First-principles data

Compound; Space group; System; Method; Remark; Result
interstitial O in amorphous In2O3; -; at a site where it rests at charge 0 as a peroxide ion, with O bonded to In at 2.15 Å, In at 2.40 Å, and O bonded to In at 2.20 Å, In at 2.23 Å, In at 2.26 Å, Fermi level at the conduction band minimum, against ½O2; DFT-HSE06; "a learned potential made the glass; not checked against measurements, and a related check on crystals missed; one site in one model"; "energy required to form the defect in charge state 0 0.99 eV; energy required to form the defect in charge state -2 0.21 eV"
nitrogen substituting for oxygen in amorphous indium gallium zinc oxide (In:Ga:Zn = 1:2:1); -; O site originally coordinated by Ga (1.85 Å), Zn (1.94 Å) and In (2.27 Å), E_F at the CBM, referenced to ½N2 and ½O2; DFT-HSE06; "a learned potential made the glass; not checked against measurements, and a related check on crystals missed; a single hole may be bound too weakly; one site in one model"; energy required to form the defect in charge state 0 4.39 eV
isolated neutral As–Hg atom pair; -; lowest state found, referenced to the free atoms; scalar-relativistic PBE0; not checked against measurements; "E_int at R = 2.4 Å 0.268 eV; E_int at R = 2.6 Å -0.009 eV; E_int at R = 2.8 Å -0.091 eV"
elementary step CH2C(C)CC(CH)CH2* + O* → CH2C(C)CC(CH)CH* + OH* on Ru(10-15); -; -; rev-vdW-DF2; this method missed its lab check; E_a relative to separately adsorbed reactants 1.78 eV
reaction SnOF(g) + e⁻ → SnO⁻(g) + F(g); -; -; PBE0-D3(BJ)//ωB97X-D3(BJ); not checked against measurements; thermodynamic energy threshold E_thr at 0 K 2.35 eV
amorphous In-Ga-Zn oxide (In:Ga:Zn = 2:1:3); -; "In atom (with a share of the trapped electrons; neighbours O at 2.12, 2.23, 2.29 and 2.51 Å; H at 2.33 Å; nearest metal In at 2.98 Å; 2.1 Å from the defect) at an O vacancy holding one H (charge -1; as H on metal; the missing O was bonded to 2 In and 1 Zn; nearest metals Zn at 1.8 Å, In at 2.1 Å, In at 2.3 Å, In at 3.3 Å and In at 3.4 Å)"; HSE06 on r²SCAN geometries; "such values missed their lab check, which had only other elements; a learned potential made the glass; metals trap two of the electrons, and in HSE06 such forms are almost never as stable as charge +1; includes a lasting rearrangement of the glass; the sign means little, as η is near 1"; "¹¹⁵In quadrupolar coupling constant C_Q 243 MHz; quadrupolar asymmetry 0.99"
vapor-phase elimination of atomic Cl from WCl4(NH2) to give WCl3(NH2); -; -; ωB97M-V//ωB97X-D3(BJ); not checked against measurements; bond dissociation energy D_0 3.25 eV
indium zinc oxide (amorphous, 1 In per 2 Zn); -; "O atom (neighbours Zn at 2.02 Å (which has 5 O), Zn at 2.13 Å (5 O), In at 2.17 Å (5 O), In at 2.19 Å (5 O); 2.45 Å from the defect) at an O vacancy (charge 0; the missing O was bonded to 2 In and 3 Zn; nearest metals Zn at 2.0 Å, In at 2.0 Å, Zn at 2.1 Å, In at 2.2 Å and Zn at 2.5 Å)"; HSE06 ΔSCF on r²SCAN geometries; "not checked against measurements; a learned potential made the glass; it may ionize in a larger cell"; E_B(O 1s) − ⟨E_B(O 1s, defect-free film)⟩ -0.19 eV
aqueous-phase deprotonation reaction C4H8NO4⁺ → C4H7NO4 + H⁺; -; ligand, in any protonation state: iminodiacetate; ωB97M-V/SMD//B3LYP-D4 with 12 explicit outer waters; the method's mean absolute error on like measurements is 1.1 log units; "pK_a at 25 °C 0.9; Δ_rG⦵(25 °C) 5.3 kJ/mol"
OH(ads) on F-precovered Mo(110) with an F areal density of 7.1 × 10^14 cm⁻²; -; A = 1.12 nm²; rev-vdW-DF2; this method missed its lab check on clean surfaces; "ΔE_form (ref. H2O(g) and H2(g)) -1.20 eV; ΔE_ads relative to the clean surface (positive = weaker adsorption) 0.21 eV"
zinc-blende SiGe; F-43m; interstitial O, an ordered alloy, charge 0, Cs symmetry, local vibrational mode: the 2nd highest of 2; DFT-r2SCAN; -; "harmonic wavenumber ν̃ 504 1/cm; harmonic wavenumber for a supercell of 64 lattice sites with single-k-point sampling 498 1/cm; harmonic frequency ω with the defect oxygen atom labeled as ¹⁸O instead of ¹⁶O 496 1/cm; harmonic vibrational frequency with silicon-30 substituted for silicon-28 at a site 1.61 Å from the defect's oxygen atom 496 1/cm"
amorphous InGaZnO4; -; "O atom (bonded to 1 In and 2 Ga; to 1 In, 2 Ga and 1 Zn without the defect; 2.83 Å from the defect) at an O vacancy (charge 0; the missing O was bonded to 1 In, 1 Ga and 1 Zn; nearest metals Zn at 1.6 Å, Ga at 1.9 Å, In at 1.9 Å, Ga at 2.6 Å and Ga at 3.0 Å)"; DFT-r2SCAN; "not checked against measurements; a learned potential made the glass; with the core hole its sign may differ"; "initial-state chemical shift of the O 1s binding energy from its mean in the defect-free film 0.16 eV; initial-state ΔBE(O 1s) vs. the same atom without the defect 0.02 eV"
gas-phase reaction Ti(N(CH3)2)4 → Ti(N(CH3)2)3 + N(CH3)2; -; -; r²SCAN+rVV10//PBE0-D3(BJ); not checked against measurements; ΔH_r(T = 298 K) 324.5 kJ/mol
silicon nitride Si-N hydrolysis (aqueous, H2PO4⁻-assisted, cluster model Si(NH2)3-N(SiH3)2); -; extra explicit waters: 3, etchant: 1 M, mechanism: associative; ωB97M-V/SMD//B3LYP-D4; this method missed its lab check; "E_el(INT3, adduct) − E_el(separated reactants) -48.2 kJ/mol; ΔE_elec of TS4 (Si–N cleavage) vs. separated reactants -43.9 kJ/mol; electronic energy of the exit-channel complex relative to the separated-reactant asymptote -136.7 kJ/mol"
OH-terminated amorphous HfO2 (6.7 OH nm⁻²); -; "reaction [C2H5S]* + HfCl4 → Cl* + [C2H5S]HfCl3 at a full inhibitor layer of ethanethiol (bound by EtSH + OH* → C2H5S* + H2O; 3.3 per nm²), less one molecule per cell,, supercell area 1.19 nm², p_gas = 10 Pa"; transition-state theory on ωB97M-V//r²SCAN+rVV10; "not checked against measurements; in the adsorbed product the ligand only bridges to the surface; one patch of a glass that a learned potential made; with estimated vibrations"; "k_B T² d ln k_des/dT for the gaseous product at 250 °C 1.73 eV; log10 of the desorption rate constant of the gaseous product in s⁻¹ at 250 °C 3.3"
crystalline InGaZnO4 (R3m) at a substitutional Lu doping level of 3.1×10²¹/cm³ (Ga-site fraction 25%); -; crystalline, separate Ga and Zn layers, periodic dopants (q = 0), undoped r2SCAN cell, w/o SOC; LAK on r²SCAN geometries; not checked against measurements; electron–dopant coupling strength (RMS matrix element × cell volume, Δk = 1.12 Å⁻¹, 2.69 eV from the CB edge) 66 eV Å³